Calculations on I substituting for Cl in Rb2MnCl6 (Fm-3m) (1 in 24) with DFT-r2SCAN yield a net magnetic moment of the simulation cell (spin only) of 12 μB and a highest spin moment of any atom of 3.111 μB.
Calculations on a Ru-on-vanadium substitution in magnesium orthovanadate (Cmce) (1 in 4) with DFT-r2SCAN yield a net magnetic moment of the simulation cell (spin only) of 1 μB and a highest spin moment of any atom of 0.500 μB.
Calculations on Cu substituting for Mg (site 2 of 2) in Mg6CdZnO8 (Cmmm) (1 in 12) with r2SCAN+D4 yield a net magnetic moment of the simulation cell (spin only) of 1 μB and a highest spin moment of any atom of 0.668 μB.
With DSH, we obtain for a neutral Ba vacancy in NaBaBO3 (C2/m) (48-atom cell) a net magnetic moment of the simulation cell (spin only) of 2 μB and a highest spin moment of any atom of 0.376 μB.
With DFT-r2SCAN, we obtain for a Bi-on-Se substitution (site 2 of 2) in Cd5Zn5S8Se2 (Cm) (1 in 4) (remark: doubtful) a net magnetic moment of the simulation cell (spin only) of 0.333 μB and a highest spin moment of any atom of 0.087 μB.
With DFT (LDA), we obtain for a Zn-on-Ga substitution in InGaAl2P4 (P222_1) (1 in 4) (remark: doubtful) a net magnetic moment of the simulation cell (spin only) of 0.001 μB and a highest spin moment of any atom of 0.001 μB.
Calculations on a neutral Zn vacancy (site 1 of 5) in MgZn5SSe5 (Cm) (36-atom cell) with r2SCAN0 (remark: doubtful) yield a net magnetic moment of the simulation cell (spin only) of 2 μB.
Calculations on a Zr-on-Fe substitution in L12 FePd3 (Pm-3m) (1 in 8) with DFT-HSE06 (remark: doubtful) yield a net magnetic moment of the simulation cell (spin only) of 32 μB.
Calculations on a Zn-on-Ga substitution (site 4 of 4) in ScGa4Al3N8 (Cm) (1 in 8) with r2SCAN+rVV10 (remark: doubtful) yield a net magnetic moment of the simulation cell (spin only) of 0.125 μB and a highest spin moment of any atom of 0.042 μB.
Calculations on a neutral Ga vacancy (site 2 of 3) in InGa3AlSb5 (Cm) (30-atom cell) with DFT-PBEsol (remark: doubtful: the moment doesn't fit the electron count, so bands are partly filled on this k-mesh) yield a net magnetic moment of the simulation cell (spin only) of 0.555 μB and a highest spin moment of any atom of 0.052 μB.
With DFT-PBEsol, we obtain for a Si-on-As substitution in CsZnAs (C2/m) (1 in 12) (remark: doubtful) a net magnetic moment of the simulation cell (spin only) of 0.186 μB and a highest spin moment of any atom of 0.016 μB.
With DFT-r2SCAN, we obtain for a neutral Zn vacancy (site 2 of 5) in CdZn5O6 (Cm) (24-atom cell) a net magnetic moment of the simulation cell (spin only) of 1.981 μB and a highest spin moment of any atom of 0.376 μB.